Computed values

[r2SCAN+U] CrCu5FeO13Sc5 (P3m1, #156): gain of the lowest order found, collinear or not, over the try's own = 9.5 meV per magnetic atom, gain of a non-collinear order with the crystal held = 12.1 meV per magnetic atom, angle between the nearest spins that lie on no one line = 120 °, gain of a non-collinear order over the lowest collinear one = 9.5 meV per magnetic atom, gain of a non-coplanar order over the lowest flat or collinear one = 0.0 meV per magnetic atom, lead of the lowest order, collinear or not, over parallel spins = 151 meV per magnetic atom